Calculated properties

isolated neutral La–Re diatomic system, lowest potential curve found, separated-atom asymptote set to zero | scalar-relativistic Hartree-Fock (remark: not checked against measurements; lacks spin-orbit coupling, which matters here) | two-body interaction energy at 1.1 Å separation 205.7 eV | two-body interaction energy at 1.2 Å separation 130.0 eV | two-body interaction energy at 1.3 Å separation 82.48 eV | two-body interaction energy at 1.4 Å separation 52.43 eV | two-body interaction energy at 1.5 Å separation 33.33 eV | two-body interaction energy at 1.6 Å separation 21.25 eV
surface reaction Al(CH3)3Cl_ads → Al(CH3)3_ads + Cl_ads on single-crystal Rh(100) | rev-vdW-DF2 (remark: this method puts whole depositions too far uphill) | energy change of the surface reaction, each species adsorbed on its own -1.46 eV
alpha-Al2O3 [R-3c], Ge on Al's site next to Mg on Al's site, charge +1, spin 1/2, about C1 symmetry, nucleus: O with 4 Al at 1.87 to 2.03 Å, 2.56 Å from the atom with the most spin | HSE (remark: HSE06, which gave the structure, may spread the hole too far) | smallest-magnitude principal value of the ¹⁷O hyperfine tensor 6.89 MHz | ¹⁷O principal hyperfine coupling constant (middle by magnitude) 6.96 MHz | ¹⁷O A-tensor eigenvalue of largest magnitude -53.8 MHz | core-polarization contribution to the ¹⁷O isotropic hyperfine coupling constant 16.8 MHz
clean Ni(111), ordered monolayer of the phosphonic acid C12H24F3O3P (R-PO(OH)2 → RPO3H* + ½ H2, R = 12,12,12-trifluorododecyl), coverage 3.85 molecules nm⁻², 1 per surface cell | optB88-vdW on rev-vdW-DF2 geometries (remark: this kind of calculation missed its lab check; such changes were mostly too negative; noisy by about 0.05 eV) | ΔΦ 0.32 eV
amorphous HfO2 surface with OH at an areal density of 6.7 nm⁻², surface Hf atom (bonded to 7 O, and to F of the adsorbate; 1.6 Å below the adsorbate-free surface's top heavy atom) beside intact adsorbed SiF2, surface coverage 0.84 nm⁻² | HSE06 ΔSCF on r2SCAN+rVV10 geometries (remark: its lab check passed, but had no case like this; one small patch, and a learned potential made the glass; less sure for a transition metal in a compound) | E_B(Hf 4f7/2) − E_B(substrate Hf 4f7/2) 1.04 eV
the reaction PH2* → PH* + H* on Al-terminated NiAl(100) | rev-vdW-DF2 | P-H bond length in the transition state (breaking bond) 1.73 Å | modulus of the imaginary harmonic frequency of the transition structure on a rigid slab 1037 cm⁻¹ | transition-state net Bader charge of the adsorbate -1.30 e | zero-point energy contribution to the forward activation barrier -0.15 eV
Q³ α-cristobalite SiO2(101) surface (4.9 SiOH nm⁻²), band of the Si-O stretch of OH bonded to Si (mixed with the motion of the slab's own bonds; the lower in wavenumber of 2 such; 2 modes per cell) at the reacting site after the step O-H* + SiMe3(OMe) → O-SiMe2(OMe)* + CH4, 1.6 nm² supercell | rev-vdW-DF2 (remark: not checked against measurements; the product may have lower forms) | IR intensity per cell with the field normal to the surface 210 km/mol
hafnium monocarbide [Fm-3m, no. 225], migration of the Ru interstitial | r²SCAN | Bader charge on Ru in the most stable configuration 0.02 e | μ(Ru) in the lowest-energy state 0 μ_B | relaxation volume Ω_rel of the lowest-energy state 24.5 Å3 | nearest ruthenium-carbon separation in the lowest-energy state 1.79 Å